DFT results

Calculations on Mn substituting for Ag in delafossite AgRhO2 [R-3m] (25% Mn) with PBEsol (remark: doubtful: the moment doesn't fit the electron count, so bands are partly filled on this k-mesh) yield a net spin moment of the cell of 4.346 μB and a largest spin moment on one atom of 3.864 μB.
Calculations on the ordered In0.5Al0.5P0.5Sb0.5 (11-20) surface [R3m] (10.7 Å thick layer) with PBEsol+D3(BJ) yield an electron affinity of 4.11 eV.
Calculations on the SnSi2CGe2 (010) surface [Imm2] (3.9 Å thick layer) with PBEsol+D3(BJ) (remark: doubtful: it includes the strain energy of another functional's geometry) yield a surface energy of 1.04 J/m².
With PET-OMat-S (machine-learned potential), we obtain for Y_La (site 2 of 2) in Al11La3 [C2/m] (substitution level 1/6) a substitution energy of 0.25 eV.
With PBEsol, we obtain for the Ni3Co (0001) surface [P6_3/mmc] (8.0 Å thick layer) a net moment of 0.94 μB per atom.
With SevenNet-l3i5 (machine-learned potential), we obtain for ordered Mg0.25Zn0.25Cd0.5O [Amm2] a volume of 14.5 Å³ per atom.
With HSEsol, we obtain for a sheet of 1T-SnSe2 [P-3m1] (5 layers) a calculated band gap of 1.09 eV. Measurements on bulk SnSe2 (P-3m1) find a band gap of 1.05 eV (approximate value).
Calculations on cubic Laves phase SrPd2 [Fd-3m] with AM05 yield a density of states within about 0.4 eV of the Fermi level of 0.465 states/eV per atom.
With PBEsol, we obtain for a two-dimensional crystal of ordered Sn0.5Ge0.5HfO3 (remark: doubtful) an electron affinity of 2.76 eV.
Calculations on AlGa3SbAs3 [R3m] with optB88-vdW (remark: doubtful: it includes the strain energy of another functional's geometry) yield an energy of mixing from Al4SbAs3 and Ga4SbAs3 in the P-43m structure of 3.028 meV/atom.
Calculations on neutral Ga_In in ordered GaAl0.5In0.5O3 [R3] (periodic cell with 40 atoms) with HSE06@PBE yield a calculated widest gap near the Fermi level of 3.897 eV and a calculated gap between filled and empty levels of 3.897 eV.
With PBEsol, we obtain for the GaInNSb (11-20) surface [R3m] (3.9 Å thick layer) an electron affinity of 3.66 eV.
With PBEsol, we obtain for the AlBNAs (11-20) surface [R3m] (9.8 Å thick layer) an ionization potential of 4.71 eV.
With vdW-DF-cx, we obtain for the Ti2LaKO6 (100) surface [I-42m] (10.9 Å thick layer) an ionization potential of 6.26 eV.
With PBEsol, we obtain for neutral Cu_i in cubic InN (periodic cell with 32 atoms) a largest shift of a host atom of 0.119 Å.
With PBEsol, we obtain for As_P (next to 3 Fe and 6 Ni) in NiFeP [P-62m] (dopant: As, 11.1%) a density of states within about 0.4 eV of the Fermi level of 0.643 states/eV per atom, a spin polarisation near the Fermi level of -50.45 %, a net spin moment of the cell of 10.9 μB and a largest spin moment on one atom of 1.323 μB.
With PET-OMAD-S (machine-learned potential), we obtain for Zr2Hf5N7 [R-3m] a bulk modulus of 257 GPa.
With PBEsol+D3, we obtain for the ZnNa2GeO4 (010) surface [C222_1] (7.7 Å thick layer) an ionization potential of 4.91 eV.
With r2SCAN+D4, we obtain for Ga2TeSSe [Cc] (remark: doubtful: it includes the strain energy of another functional's geometry) an energy of formation of -0.61 eV per atom.
With PBEsol, we obtain for W2CoNi [Pmmm] a lattice constant a of 2.645 Å, a lattice constant b of 3.680 Å, a lattice constant c of 5.277 Å, a density of 15.69 g/cm³, a mean distance to the nearest neighbour of 2.617 Å and a mean distance from W to its 12 nearest neighbours of 2.629 Å.
With PBE, we obtain for the AlLaO3 (100) surface [I4/mcm] (5.4 Å thick layer) an ionization potential of 5.64 eV.
With LDA, we obtain for the (110) surface of chalcopyrite CuGaSe2 [I-42d] (5.9 Å film) an ionization potential of 5.61 eV.
Calculations on the ordered Mg0.5Zn0.5Te (11-20) surface [P3m1] (11.2 Å thick layer) with r2SCAN+rVV10 (remark: doubtful: it includes the strain energy of another functional's geometry) yield a surface energy of 0.38 J/m².
Calculations on the TiTa2C3 (001) surface [Immm] (4.7 Å thick layer) with PBEsol yield a work function of 4.24 eV.